Within DFT-PBEsol, the band of the Si-O stretch of OH bonded to Si (mixed with the bend of OH bonded to Si; motion of the slab's own bonds; the higher in wavenumber of 2 such; one mode per cell) at the reacting site before the step O-SiHCl2* + H2O → O-SiHCl(OH)* + HCl (earlier: SiHCl3 binds at O-H and loses Cl as HCl) on amorphous SiO$_2$ with a surface OH density of 4.1 nm⁻² (cell area 1.5 nm²) (remark: such values missed their lab check in r2SCAN+rVV10; one small patch, and a learned potential made the glass) is found to have a harmonic wavenumber of 1062 cm-1.